First-principles data

Zr2PtSi2 (space group P4/mbm, no. 127), (100) surface plane, 9.5-Å-thick slab | v2-sregTM | work function: 3.62 eV
Pt8Ni (space group I4/mmm, no. 139), (001) surface plane, 5.8-Å-thick slab | PBEsol | work function: 5.71 eV
LaYInGa (space group P4mm, no. 99), (110) surface plane, 5.2-Å-thick slab | optPBE-vdW | work function: 3.26 eV
Zr3NbN3 (space group Cmcm, no. 63), (110) surface plane, 12.6-Å-thick slab | HSE06 | work function: 2.98 eV
La3Ni7Cu2 (space group C2/m, no. 12), (100) surface plane, 8.2-Å-thick slab | r2SCAN | work function: 3.36 eV
TiS2 (space group C2/m), sheet, 4 layers | LDA | work function: 6.04 eV
Heusler TiNi2Ga (space group Fm-3m), (110) surface, 6.2 Å film | r2SCAN | work function: 4.24 eV
In4GaTe3Se2 (space group R-3m, no. 166), (11-20) surface plane, 6.3-Å-thick slab | r2SCAN | work function: 4.65 eV
UAu2 (space group P6/mmm, no. 191), (10-10) surface plane, 12.4-Å-thick slab | GAM (remark: not the ground state) | work function: 4.48 eV
NbRuCu (space group I4mm, no. 107), (110) surface plane, 6.8-Å-thick slab | r2SCAN | work function: 4.65 eV
Ti4AlSb (space group C2/m, no. 12), (110) surface plane, 13.6-Å-thick slab | PBEsol | work function: 3.06 eV
TiCrC (space group R3m), (11-20) surface, 10.3 Å film | PBEsol | work function: 3.37 eV